the Br + Au system (two neutral atoms in free space) (b = 0 trajectory on the lowest electronic state found, as a function of relative translational energy) was studied in scalar-relativistic ωB97M-V (remark: not checked against measurements), where its distance of closest approach (at 1 eV) equals 1.861 Å, its distance of closest approach (at 3 eV) equals 1.785 Å, its distance of closest approach (at 10 eV) equals 1.630 Å, its distance of closest approach (at 30 eV) equals 1.428 Å, its distance of closest approach (at 100 eV) equals 1.173 Å and its distance of closest approach (at 300 eV) equals 0.942 Å.